Within DFT (PBE), the (0001) surface of alpha-quartz GeO2 (space group P3121) (9.6 Å film) is found to have an ionization potential of 8.25 eV.

Within DFT (PBEsol), Zr substituting for Nb in NbAs (space group I41md) (1 in 18) is found to have a substitution energy of -0.61 eV.